First-principles data

CuAl2PN4 (I-42m, #121), temperature: 300 by Boltzmann equation in PET-MAD, on a structure that the potential relaxed and DFT didn't → share of the lattice thermal conductivity that is tunnelling between modes at 300 K by the Boltzmann equation in a learned potential 0.68 %, share of the heat-carrying phonons' scattering that is by four-phonon collisions at 300 K by the Boltzmann equation in a learned potential 7.6 %, free path beyond which half of the heat is carried at 300 K by the Boltzmann equation in a learned potential 149.5 nm, lattice thermal conductivity along a at 300 K by the Boltzmann equation in a learned potential 27.14 W/(m K), lattice thermal conductivity along b at 300 K by the Boltzmann equation in a learned potential 27.14 W/(m K), lattice thermal conductivity along c at 300 K by the Boltzmann equation in a learned potential 37.91 W/(m K)